With LDA, we obtain for GeSiO4(110) surface (No. 109) (thickness t = 8.6 Å) (remark: doubtful: it includes the strain energy of another functional's geometry) a surface energy γ of 1.45 J m-2.